Computed values

Within r2SCAN, the (130) surface of Fe3CrO8 (space group Cmmm, orthorhombic) is found to have a surface energy of 0.73 J/m². Within r2SCAN, Ag11Mg11Fe3AlO3F39 (space group P1, triclinic) is found to have a formation energy of -2.73 eV per atom.